{"formula": "Ba3ZnO4", "sg": "#35", "xc": "the RPA on the rivals' mixture (on r²SCAN's orbitals)", "energy relative to the competing phase assemblage in the random-phase approximation [meV atom⁻¹]": 103}
{"formula": "ZrAuIn", "sg": "#216", "xc": "the RPA on the rivals' mixture (on r²SCAN's orbitals)", "energy relative to the competing phase assemblage in the random-phase approximation [meV atom⁻¹]": -21}